DFT results

Within DFT (LDA), a (110)-oriented surface of Ti2CN (space group P4/mmm, no. 123) (film thickness 6.4 Å) is found to have a vacuum work function of 3.75 eV.
Within DFT-PBEsol, an atomically thin sheet of MnPSeS2 (remark: not the ground state) is found to have a vacuum work function of 4.99 eV.
Within DFT (LDA), a (110)-oriented surface of CoNiSi2 (space group Pmm2, no. 25) (film thickness 6.6 Å) is found to have a vacuum work function of 5.04 eV.
A (11-20)-oriented surface of WSiC2 (space group R3m, no. 160) (film thickness 7.7 Å) was studied in DFT-PBEsol, where its vacuum work function equals 4.70 eV.
The (010) surface of CoTe2 (space group Pnnm) (18.6 Å film) was studied in DFT-r2SCAN, where its vacuum work function equals 4.81 eV.
The Sb_Te defect (next to 2 Mo and 1 W) in a sheet of ordered W0.5Mo0.5Te2 (1 of 24 replaced) was studied in DFT-PBE (remark: doubtful), where its vacuum work function equals 4.76 eV.
Within DFT-PBE, a (001) film of In (about 13 Å thick, with Mo for the outermost In) is found to have a vacuum work function of 4.22 eV.
The (0001) surface of Fe3Co2 (space group R-3m) (12.3 Å film) was studied in DFT-PBE, where its vacuum work function equals 4.38 eV.
The (110) surface of MoNi4 (space group I4/m) (8.1 Å film) was studied in DFT-PBEsol, where its vacuum work function equals 4.66 eV.
Within DFT (LDA), a sheet of FeS is found to have a vacuum work function of 5.05 eV.
Within DFT-PBE, the (111) surface of NaTl-type LiZn (space group Fd-3m) (14.2 Å film) is found to have a vacuum work function of 2.93 eV.
Within DFT-PBE, a (001)-oriented surface of HfTa2C3 (space group Immm, no. 71) (film thickness 4.8 Å) is found to have a vacuum work function of 4.28 eV.
Within DFT-PBEsol, a (11-20)-oriented surface of ZrSiC2 (space group R3m, no. 160) (film thickness 4.9 Å) is found to have a vacuum work function of 3.65 eV.
The (0001) surface of Nb3S4 (space group P63/m) (5.0 Å film) was studied in r2SCAN+SOC, where its vacuum work function equals 4.29 eV.
A (100)-oriented surface of yttrium nickel borocarbide (space group I4/mmm, no. 139) (film thickness 3.5 Å) was studied in PBE+rVV10L, where its vacuum work function equals 4.35 eV.
A (101)-oriented surface of CoNiSi4 (space group P4/mmm, no. 123) (film thickness 12.3 Å) was studied in DFT (LDA), where its vacuum work function equals 5.02 eV.